Computed values

crystal  symmetry  case  theory  remark  result
orthorhombic Ta$_3$GaN  Cmcm, no. 63  -  r2SCAN+SOC  -  N(E) within ~0.4 eV of E$_F$ 0.379 states/eV per atom
Nb2VS6  Cm  -  r2SCAN+D3(BJ)  -  N(E) within ~0.4 eV of E$_F$ 0.293 states/eV per atom; DOS spin polarization near E$_F$ -58.04 %; Hill-averaged shear modulus G$_H$ 30.32 GPa; isotropic Young's modulus in the Voigt–Reuss–Hill (VRH) scheme 75.32 GPa; highest spin magnetic moment among all atomic sites 1.405 μB; Poisson's ratio ν$_H$ in the Hill approximation 0.242
LaYAuZn  F-43m  Ag substituting for Au, 1 in 8  r2SCAN-L  -  N(E) within ~0.4 eV of E$_F$ 0.933 states/eV per atom
monoclinic Ta$_3$MoAs$_4$P$_4$  Cm, no. 8  V$_\text{Ta}^{0}$ defect (next to 5 As, 3 P and 3 Ta), cell size N$_{atoms}$ = 36  HSE  -  N(E) within ~0.4 eV of E$_F$ 0.248 states/eV per atom
monoclinic Ti$_7$PtC$_5$  Cm, no. 8  two solute atoms near each other  HSE03  -  N(E) within ~0.4 eV of E$_F$ 0.407 states/eV per atom
In4PAs3  R-3m  neutral As vacancy (site 2 of 2), 32-atom cell  GGA-PBEsol  doubtful  N(E) within ~0.4 eV of E$_F$ 0.406 states/eV per atom
tetragonal NbPt$_5$Pd$_2$  I4/mmm, no. 139  Ta$_\text{Nb}$ defect, 1 of 5 replaced  r2SCAN-L  -  N(E) within ~0.4 eV of E$_F$ 0.872 states/eV per atom
permingeatite (Cu$_3$SbSe$_4$)  -  Pb$_\text{Cu}$ defect (site 2 of 2), 16.7% Pb-doped  r2SCAN+rVV10  -  N(E) within ~0.4 eV of E$_F$ 0.529 states/eV per atom
WP2  C2/m  Sn substituting for P (8-fold site), 1 in 24  WC  -  N(E) within ~0.4 eV of E$_F$ 0.338 states/eV per atom
tetragonal Ru$_2$CuAl$_3$  P4/nmm, no. 129  C$_\text{i}^{0}$ defect, cell size N$_{atoms}$ = 24  HSE  -  N(E) within ~0.4 eV of E$_F$ 0.253 states/eV per atom
tetragonal SrMg$_4$La$_5$  P4/mmm, no. 123  V$_\text{Mg}^{0}$ defect (site 1 of 2), cell size N$_{atoms}$ = 40  r2SCAN+SOC  -  N(E) within ~0.4 eV of E$_F$ 1.175 states/eV per atom
trigonal TaW$_3$MoN$_5$  P3m1, no. 156  Cl$_\text{N}$ defect (site 1 of 5), 1 of 20 replaced  GAM  -  N(E) within ~0.4 eV of E$_F$ 0.469 states/eV per atom
Mg14ZnGa  P-6m2  neutral H interstitial, 48-atom cell  r²SCAN  -  N(E) within ~0.4 eV of E$_F$ 0.337 states/eV per atom
NbFe2Pd9  P4/mmm  -  SOGGA  not the ground state  N(E) within ~0.4 eV of E$_F$ 0.891 states/eV per atom; DOS spin polarization near E$_F$ -44.67 %; highest spin magnetic moment among all atomic sites 3.355 μB
cubic Y$_4$Se$_3$S  Pm$\bar{3}$m, no. 221  -  HSE  -  N(E) within ~0.4 eV of E$_F$ 0.437 states/eV per atom
trigonal Ti$_2$W$_4$CN$_5$  P3m1, no. 156  -  HISS  -  N(E) within ~0.4 eV of E$_F$ 0.297 states/eV per atom
orthorhombic TaNb$_2$Si$_6$  C222, no. 21  Ga$_\text{Si}$ defect (next to 2 Nb, 9 Si and 3 Ta), 1 of 24 replaced  HSE  -  N(E) within ~0.4 eV of E$_F$ 0.243 states/eV per atom
triclinic Ti$_2$TaAl$_9$  P$\bar{1}$, no. 2  Cd$_\text{Al}$ defect (site 3 of 4), 1 of 18 replaced  r²SCAN  -  N(E) within ~0.4 eV of E$_F$ 0.377 states/eV per atom
GaAl6P3As4  P-1  neutral Ga-on-Al antisite (next to 1 As and 5 P), 28-atom cell  GGA-PBEsol  -  N(E) within ~0.4 eV of E$_F$ 0.376 states/eV per atom
monoclinic Sc$_2$Ge$_3$Te$_6$  Cm, no. 8  -  r²SCAN  -  N(E) within ~0.4 eV of E$_F$ 0.199 states/eV per atom
Ba2PdAg3Sb4  P-4m2  neutral H interstitial, 30-atom cell  OFR2  doubtful  N(E) within ~0.4 eV of E$_F$ 0.370 states/eV per atom
rhombohedral TiMo$_2$Si$_2$C$_5$  R3m, no. 160  vanadium replacing Ti, 1 of 4 replaced  HSE  -  N(E) within ~0.4 eV of E$_F$ 0.280 states/eV per atom
tetragonal Nb$_2$VC$_2$  P4/mbm, no. 127  -  LDA  -  N(E) within ~0.4 eV of E$_F$ 0.456 states/eV per atom; excess enthalpy over a mechanical mixture of P4/mbm Nb$_3$C$_2$ and P4/mbm V$_3$C$_2$ -64.18 meV/atom
monoclinic HfZrV$_2$S$_8$  C2/m, no. 12  -  r²SCAN  -  N(E) within ~0.4 eV of E$_F$ 0.402 states/eV per atom; DOS spin polarization near E$_F$ 85.10 %; highest spin magnetic moment among all atomic sites 1.199 μB
tetragonal NbSiSb  P4/nmm, no. 129  -  GGA-PBEsol  -  N(E) within ~0.4 eV of E$_F$ 0.218 states/eV per atom
cubic V$_6$WSi  Pm$\bar{3}$, no. 200  Mo$_\text{V}$ defect, 1 of 24 replaced  HSE  -  N(E) within ~0.4 eV of E$_F$ 0.570 states/eV per atom
hexagonal Ca$_2$AuCuP$_2$  P$\bar{6}$m2, no. 187  -  GGA-PBEsol  doubtful: the average over energy may be far from the value at the Fermi level itself, and can even change the other way  N(E) within ~0.4 eV of E$_F$ 0.268 states/eV per atom
Nb3In  Pm-3n  -  WC  -  N(E) within ~0.4 eV of E$_F$ 1.360 states/eV per atom
orthorhombic Sr$_2$AgGa  Amm2, no. 38  -  r2SCAN+D4  -  N(E) within ~0.4 eV of E$_F$ 0.740 states/eV per atom
tetragonal LaAu$_4$  I4/mmm, no. 139  -  MS-B86bl  -  N(E) within ~0.4 eV of E$_F$ 0.382 states/eV per atom
tetragonal CaRuPtSi$_2$  I$\bar{4}$m2, no. 119  Ca$_\text{Pt}^{0}$ defect, cell size N$_{atoms}$ = 25  mBEEF  -  N(E) within ~0.4 eV of E$_F$ 0.421 states/eV per atom
tetragonal Zr$_4$RuPd  P4/mmm, no. 123  V$_\text{Zr}^{0}$ defect (13-fold site), cell size N$_{atoms}$ = 24  GGA-PBEsol  -  N(E) within ~0.4 eV of E$_F$ 0.996 states/eV per atom